Simulation summary

According to HSE06, an N vacancy with added OH near the interface of Si3N4 on the polar faces of GaN (1.2 Å into amorphous Si3N4 from interface 1 (Ga face, (0001), of GaN)) (remark: one site in one model; a metastable level; the passivant doesn't stay bonded at the defect; this method missed its lab check) has a transition level above valence band of GaN (+2/+1) of 2.72 eV and a transition level above valence band of GaN (+1/0) of 1.97 eV. According to HISS, C on Ga's site with added H near the interface of Al2O3 on GaN(0001) (distance from interface 1 1.3 Å, within GaN, (0001) Ga-face in contact with Al2O3) (remark: one site in one model; one charge is only metastable; the same calculation in HSE06 missed its lab check) has a transition level above valence band of GaN (0/-1) of 4.08 eV.